DFT results

PET-OMat-S (machine-learned potential) run on Cu3Ni3Sn2 (P-3m1), 2 + 2 superlattice finished: energy of formation = -0.09 eV/atom
DFT-HSE06 run on V2CoIrNi2Si6 (Pc, No. 7), (2+2) SL finished: energy of formation = -0.44 eV/atom